Computed values

[DFT-r2SCAN] Li2Mg3Si2 (space group R3m): ΔE_f = -0.24 eV per atom